Computed values

Compound & Symmetry & Case & Functional & Remark & Result \\
\hline
clean, distorted cubic TaN(100) surface & - & Si atom (in I2Si; bonded to 2 I, and to Ta of the surface) of reacted SiI4 (split into I2Si (on Ta) and 2 × I (on Ta)), coverage 0.65 per nm² & RPBE ΔSCF on r2SCAN+rVV10 geometries & its lab check passed, but had no case like this; the thin slab distorts; the surface is metastable, as it has a lower form; the slab is probably too thin, so it may be 0.4 eV off; other products may be lower & Si 2p3/2 BE (vs. E$_F$, one-point calibration to experiment) 99.68 eV \\
decomposition of chemisorbed or physisorbed AlH(CH$_3$)F to surface-bound AlH(CH$_3$) and F on Al/Ru-terminated RuAl(110) & - & - & RPBE//rev-vdW-DF2 & this method puts whole depositions too far uphill & reaction energy with each species adsorbed separately 0.54 eV \\
non-crystalline TiSi$_2$O$_6$ & - & one N2 molecule & r2SCAN on r2SCAN+rVV10 geometries & not checked against measurements; a learned potential made the glass & E(host + gas) − E(host) − E(free gas) at the most stable site (median of 5 cells) -0.07 eV \\
interstitial C near the interface of amorphous SiO2 on amorphous InGaZnO4 & - & 1.4 Å into the amorphous InGaZnO4 from interface 2, bonded to 1 Ga + 2 O at charge +2, bonded to 2 O + 1 Zn at charge 0 & HSE06 & one site in one model; one charge is only metastable; the glass itself may hold the carrier; includes a wider rearrangement of the stack; not converged with the cell's size; this method missed its lab check & trap energy E$_T$ − E$_V$ for the +2/+1 transition, with respect to the a-InGaZnO$_4$ valence band 3.11 eV; conduction band minimum of amorphous InGaZnO$_4$ minus the (+2/+1) charge transition level -0.48 eV; trap energy E$_T$ − E$_V$ for the +2/+1 transition, with respect to the a-SiO$_2$ valence band 4.27 eV; conduction band minimum of amorphous SiO$_2$ minus the (+2/+1) charge transition level 3.20 eV \\
reactant complex of the gas-phase protolysis Si(CH3)2(N(CH3)2)(OCH3) + CH3OH → Si(CH3)(N(CH3)2)(OCH3)2 + CH4 & - & singlet & ωB97X-D3(BJ) & - & entropy minus the summed entropies of the isolated reactants, all at 1 bar and 298 K -155.0 J/(mol K); net Hirshfeld charge on the first reactant moiety 0.06 e \\
hydroxylated α-Al$_2$O$_3$ (0001) facet with bridge-bonded OH at a surface concentration of 15.3/nm² & - & C atom (bonded to H and 2 C; one of 6 alike) of intact adsorbed Mg(EtCp)2, coverage 0.73 per nm² & r2SCAN+rVV10 & partly dissociated, with a bond stretched by over 18% & C-H bond distance 1.08 Å; smallest bonded C–C distance 1.40 Å; upper end of the C–C bond-length range 1.42 Å; height along the surface normal, measured from the adsorbate-free slab's topmost heavy atom 2.8 Å \\
reactant complex of the gas-phase ligand exchange Mo(N(CH3)2)4 + AlCl3 → Mo(N(CH3)2)3Cl + Al(N(CH3)2)Cl2 & - & singlet & PBE0-D3(BJ)//ωB97X-D3(BJ) (ωB97X-V for some structures) & not checked against measurements; spin-contaminated & ΔH(298 K) relative to separated reactants -182.4 kJ mol⁻¹ \\
an N vacancy near the interface of Si3N4 on GaN(1-100) & - & 5.2 Å into the amorphous Si3N4 from interface 2, at a site bonded to 3 Si & TASK & one site in one model; its rebonding leaves an atom further out short of a bond; the same calculation in HSE06 missed its lab check & defect effective U parameter centered on charge state +2 -0.55 eV; defect effective U parameter centered on charge state +1 1.87 eV \\
otherwise adsorbate-free InN(11$\bar{2}$0) surface & - & reaction OH* → O* + H* (decomposition of an adsorbed fragment; the group's H moves to a surface N atom that is three or more bonds from its site, and its O atom bonds to a surface In atom that is two bonds from its site) at two bonded surface atoms (In-OH and N-H), 1.40 nm² cell & r2SCAN+rVV10 & the reference surface relaxed to a lower form & R(H-N) in the transition-state geometry, new bond 1.22 Å; R(O-In) in the transition-state geometry, new bond 2.28 Å; d(O–H) at the TS (bond cleaved) 1.32 Å; lower bound on ν$_{imag}$ at the transition state 1191 cm⁻¹ \\
elementary step C$_2$H$_4$* + * → CH$_2$CH* + H* on Ir(100) & - & - & r2SCAN+rVV10//rev-vdW-DF2 & the same calculation in rev-vdW-DF2 missed its lab check & E$_a$ from the adsorbed reactant 0.18 eV; saddle-point energy with respect to the gaseous reactant -1.74 eV \\
Ti2CN & I41/amd & interstitial Pt, an ordered alloy & RPBE on r2SCAN geometries & not checked against measurements; it pushes an atom of N off its site & dissolution energy of Pt, referenced to bulk Pt 8.56 eV \\
sinoite (disilicon dinitride oxide) & - & Al–P complex (AlSi–PSi), charge -1, spin 1/2, about C1 symmetry, nucleus: Al with 1 O at 1.78 Å and 3 N at 1.82 to 1.84 Å, part of the defect, 2.9 Å from the atom with the most spin & r2SCAN on HSE06 geometries & this charge is never the stable one & ²⁷Al quadrupolar coupling constant 5.82 MHz; net spin within the atom's Voronoi cell 0.001 electrons \\